Simulation summary

| Compound | Space group | Theory | Result | lab value |
|---|---|---|---|---|
| Ce(SH)2Br | P21/m | r2SCAN | band centre from the valence band top (filled shells, S 3p) -3.33 eV; electrons per atom (filled shells, Br 4p) 5.4; band centre from the valence band top (filled shells, Br 4p) -3.28 eV | - |
| C4H10N4O2 | C2/c | r2SCAN+rVV10 | formation energy -0.10 eV per atom | - |
| Ag2HgI4 | P-42m | r2SCAN+rVV10 | energy above hull 9 meV/atom; cohesive energy 2.13 eV/atom; density 5.98 g/cm³; formation energy with spin-orbit coupling -0.278 eV/atom | Ag2HgI4 (I-4): density 5.93 g/cm³ |
| 2H-gadolinium diiodide | - | r2SCAN+rVV10 shifted to the HSE06 gap | refractive index at long wavelengths 2.46; electronic permittivity 6.04; refractive index at 589 nm 2.90; birefringence at long wavelengths 0.315; birefringence at 589 nm 0.779; onset of direct absorption at 1 per μm 2.28 eV | - |
| hexagonal Zr2NiZn3 | P6_3/mmc | r2SCAN | colour CIELAB (L*) 78; colour CIELAB (a*) 3; colour CIELAB (b*) 3; colour CIELAB (C*) 4 | - |
| Ba2Zn3GaAl4 | P-4m2 | r2SCAN | electrons per atom (filled shells, Ba 5p) 5.9; band centre from the Fermi level (filled shells, Ba 5p) -13.23 eV; electrons per atom (filled shells, Zn 3d) 10; band centre from the Fermi level (filled shells, Zn 3d) -7.33 eV; electrons per atom (filled shells, Ga 4s) 1.2; band centre from the Fermi level (filled shells, Ga 4s) -6.42 eV | - |
| RbKMgH4 | Cmcm | r2SCAN | energy above hull 3 meV/atom; cohesive energy 2.14 eV/atom; density 2.20 g/cm³ | - |
| Ag6ZrF12 | R-3 | r2SCAN | states at the Fermi level per eV per atom of its element (Ag 4d) 1.01; states at the Fermi level per eV per atom of its element (Zr 4d) 0.031; states at the Fermi level per eV per atom of its element (F 2p) 0.20 | - |
| Ca2Au2Bi | Cmmm | r2SCAN+rVV10 | volume 24.8 Å³ per atom | - |
| Hf3V4Fe2 | P-1 | r2SCAN | resistivity times mean free path along worst axis 28.5 ×10⁻¹⁶ Ω m²; spin polarisation of current -42 % | - |
| rhombohedral YMg3Ni7Rh | R3m | r2SCAN | mean Bader basin volume (Y) 14.1 Å³; mean Bader basin volume (Mg) 5.8 Å³; mean Bader basin volume (Ni) 16.0 Å³; mean Bader basin volume (Rh) 21.4 Å³ | - |
| triclinic TiSn4O10 | P-1 | r2SCAN | distance to the next valence band 0.05 eV | - |
| rhombohedral LaYBi2 | R-3m | r2SCAN+rVV10 | volume 33.7 Å³ per atom | - |
| orthorhombic SrSb2S4 | Cmcm | HSE06 | calculated band gap 0.70 eV | - |
| monoclinic CaCrF5 | C2/c | r2SCAN+U | calculated least direct gap 3.37 eV | - |
| tetragonal LaFeSn3 | I4mm | r2SCAN | colour CIELAB (L*) 79; colour CIELAB (a*) -2; colour CIELAB (b*) 3; colour CIELAB (C*) 3 | - |